First-principles data

* a-InGaZnO4 (cooling rate 270 K/ps), O atom (bonded to 1 Ga and 2 Zn; 3.28 Å from the defect) at an O vacancy holding one H (charge +1; as H on metal; the missing O was bonded to 1 In and 3 Zn; nearest metals Zn at 1.9 Å, Zn at 1.9 Å, Zn at 2.3 Å, In at 2.4 Å and Ga at 3.6 Å): r2SCAN (remark: not checked against measurements; a learned potential made the glass; without the cell's charged background, about 0.2 eV higher per unit of positive charge; with the core hole its sign may differ) initial-state chemical shift of the O 1s binding energy from its mean in the defect-free film -0.04 eV, change in the atom's initial-state O 1s binding energy on introducing the defect 0.09 eV
* low-cristobalite SiO2(101) (single-silanol coverage: 4.9 nm⁻²), band of the O-H stretch of weakly hydrogen-bonded OH bonded to Si (one mode per cell) at the reacting site before the step O-H* + Ru(EtCp)(dmpd) → O-Ru(EtCp)* + Hdmpd (dmpd = 2,4-dimethylpentadienyl), cell area 1.6 nm²: r2SCAN+rVV10 (remark: such values missed their lab check in r2SCAN+rVV10; rough for a hydrogen-bonded group) anharmonic frequency (Morse estimate) 3500 1/cm